Computed values

We ran PBEsol on r2SCAN geometries on Ir_W in a-W39Si23N38 (mean over sites) (remark: not checked against measurements; a learned potential made the glass; only 2 sites gave a value; sites were chosen for an easy hop of the host's atom) and found that its solute–vacancy binding energy for an adjacent W vacancy (positive = attraction) is -0.13 eV and its excess activation energy of vacancy-mediated hopping over W's own (hop barrier difference less vacancy binding) is 0.10 eV.
When Hf_W in a-W2C (mean over sites) is calculated with RPBE on r2SCAN geometries (remark: not checked against measurements; a learned potential made the glass; sites were chosen for an easy hop of the host's atom), the solute–vacancy binding energy for an adjacent W vacancy (positive = attraction) is 0.19 eV, the ΔE‡ for the hop into a neighboring W vacancy is 0.43 eV and the excess activation energy of vacancy-mediated hopping over W's own (hop barrier difference less vacancy binding) is -0.72 eV.
We ran r2SCAN on La on W's site in amorphous W36Si14N50 (mean over sites) (remark: not checked against measurements; a learned potential made the glass; only 1 site gave a value; sites were chosen for an easy hop of the host's atom) and found that its solute–vacancy binding energy for an adjacent W vacancy (positive = attraction) is 1.49 eV and its ΔE‡ for the hop into a neighboring W vacancy is 0.63 eV.
We ran r2SCAN on Rh_W in a-WN (mean over sites) (remark: not checked against measurements; a learned potential made the glass; some hops differ from the host atom's; only 2 sites gave a value; sites were chosen for an easy hop of the host's atom) and found that its solute–vacancy binding energy for an adjacent W vacancy (positive = attraction) is -0.25 eV.